First-principles data

MeSH adsorbed on bare TiN(100), adsorbed as the whole molecule, 0.86 per square nanometre / vdW-DF2 / shortest bond from adsorbate S to surface Ti: 2.78 Å